Simulation summary

formula  space group  theory  result
BaIr<sub>2</sub>Sn<sub>2</sub>  No. 129  r2SCAN  mean atoms-in-molecules (AIM) charge on Ba 1.29 e; mean atoms-in-molecules (AIM) charge on Ir -1.17 e; mean atoms-in-molecules (AIM) charge on Sn 0.52 e
UReB<sub>4</sub>  No. 65  r2SCAN  mean atoms-in-molecules (AIM) charge on U 1.69 e; mean atoms-in-molecules (AIM) charge on Re 0.31 e; mean atoms-in-molecules (AIM) charge on B -0.50 e
CoPt4Cu5  P-1  r2SCAN  mean atoms-in-molecules (AIM) charge on Co 0.62 e; mean atoms-in-molecules (AIM) charge on Pt -0.53 e; mean atoms-in-molecules (AIM) charge on Cu 0.30 e
AgBr<sub>4</sub>Cl  No. 2  r2SCAN+rVV10  mean atoms-in-molecules (AIM) charge on Ag 0.55 e; mean atoms-in-molecules (AIM) charge on Br -0.08 e; mean atoms-in-molecules (AIM) charge on Cl -0.25 e
LaAsP4  P21/m  r2SCAN  mean atoms-in-molecules (AIM) charge on La 1.78 e; mean atoms-in-molecules (AIM) charge on As -0.37 e; mean atoms-in-molecules (AIM) charge on P -0.35 e
Sc<sub>5</sub>Pd<sub>2</sub>Pt<sub>5</sub>  No. 12  r2SCAN  mean atoms-in-molecules (AIM) charge on Sc 1.67 e; mean atoms-in-molecules (AIM) charge on Pd -0.83 e; mean atoms-in-molecules (AIM) charge on Pt -1.34 e
NbNi<sub>2</sub>B<sub>4</sub>  No. 71  r2SCAN  mean atoms-in-molecules (AIM) charge on Nb 1.52 e; mean atoms-in-molecules (AIM) charge on Ni 0.24 e; mean atoms-in-molecules (AIM) charge on B -0.50 e
TlCuI<sub>2</sub>Br<sub>6</sub>  No. 2  r2SCAN+rVV10  mean atoms-in-molecules (AIM) charge on Tl 0.81 e; mean atoms-in-molecules (AIM) charge on Cu 0.80 e; mean atoms-in-molecules (AIM) charge on I 0.29 e; mean atoms-in-molecules (AIM) charge on Br -0.37 e
Bi<sub>3</sub>InSe<sub>6</sub>  No. 36  r2SCAN+rVV10  mean atoms-in-molecules (AIM) charge on Bi 1.20 e; mean atoms-in-molecules (AIM) charge on In 1.12 e; mean atoms-in-molecules (AIM) charge on Se -0.79 e
NaAc(CO<sub>3</sub>)<sub>2</sub>  No. 26  r2SCAN  mean atoms-in-molecules (AIM) charge on Na 0.90 e; mean atoms-in-molecules (AIM) charge on Ac 2.41 e; mean atoms-in-molecules (AIM) charge on C 2.35 e; mean atoms-in-molecules (AIM) charge on O -1.34 e
Li<sub>2</sub>InVF<sub>6</sub>  No. 1  r2SCAN+U  mean atoms-in-molecules (AIM) charge on Li 0.92 e; mean atoms-in-molecules (AIM) charge on In 0.94 e; mean atoms-in-molecules (AIM) charge on V 2.11 e; mean atoms-in-molecules (AIM) charge on F -0.82 e
La<sub>10</sub>Sn<sub>3</sub>Bi<sub>3</sub>  No. 189  r2SCAN  mean atoms-in-molecules (AIM) charge on La 1.10 e; mean atoms-in-molecules (AIM) charge on Sn -1.96 e; mean atoms-in-molecules (AIM) charge on Bi -1.73 e